{"formula": "hexagonal La2O3 with a bare (0001) surface", "case": "S atom (in C2H5S; bonded to C, and to 3 La of the surface) of reacted EtSH (split into C2H5S (on La) and H (on O)), coverage 0.83 × 10¹⁴ cm⁻²", "xc": "r2SCAN ΔSCF on r2SCAN+rVV10 geometries", "remark": "its lab check passed, but had no case like this; other products may be lower; a little less sure, as it converged slowly", "S 2p3/2 core-level binding energy (CLBE, from the surface's pre-adsorption vacuum level, aligned to one measured peak) [eV]": 165.74}
{"formula": "H/Ru(0001) (1 ML, fcc hollow)", "case": "S atom (bonded to 2 O, and to 2 Ru of the surface) of intact adsorbed SO2, coverage 0.99 × 10¹⁴ cm⁻²", "xc": "PBEsol ΔSCF on r2SCAN+rVV10 geometries", "remark": "a bond of the surface opens", "S 2p3/2 binding energy (referenced to the Fermi level, calibrated to one measured line) [eV]": 164.92}
{"formula": "surface-fluorinated (-111)-oriented monoclinic HfO2 (fluorine areal density 18.3 nm⁻²)", "case": "S atom (bonded to 2 H, and to Hf of the surface) of intact adsorbed H2S, coverage 0.76 × 10¹⁴ cm⁻²", "xc": "PBEsol ΔSCF on r2SCAN+rVV10 geometries", "remark": "its lab check passed, but had no case like this; the surface is metastable, as it has a lower form; a bond of the surface opens", "S 2p3/2 core-level binding energy (CLBE, from the surface's pre-adsorption vacuum level, aligned to one measured peak) [eV]": 170.41}
{"formula": "Al2SiO5 layer on the (0001) surface of GaN", "case": "added S atom (bonded to 3 Ga at 2.23 to 2.25 Å; 0.6 Å into the GaN from the interface at the N face (000-1) of GaN) at an N dangling bond (backed by three Ga) with S in place of the N (charge 0; 0.6 Å into the GaN from the interface at the N face (000-1) of GaN) in a stack", "xc": "r2SCAN ΔSCF on HSE06 geometries", "remark": "atoms' shifts narrowly missed their lab check; one small model of the interface", "S 2p3/2 BE referenced to the GaN VBM (calibrated to a single experimental peak) [eV]": 160.46}